Computed values

GaAlN2 [P3m1], P3m1 order with 50% unlike pairs; PET-MAD-S 1.6 (machine-learned potential); energy relative to the P3m1 ordering with 33% unlike pairs: -0.271 meV/atom
MgZnO2 [P3m1], P3m1 order with 17% unlike pairs; MACE-MPA-0 (machine-learned potential); energy relative to the P3m1 ordering with 33% unlike pairs: 1.649 meV/atom
Ga2AlN3 [P3m1, No. 156], P3m1 order with 17% unlike pairs; PET-OMAD-S+D3(BJ) (machine-learned potential); energy relative to the P3m1 ordering with 33% unlike pairs: -0.090 meV/atom